DFT results

Crystal  Symmetry  Theory  Volume [Å³/atom]
HfZr3Pb2As2  P3m1  SevenNet-0 (machine-learned potential)  23
tetragonal Sn2O  P42/mnm  PET-MAD-S 1.6 (machine-learned potential)  21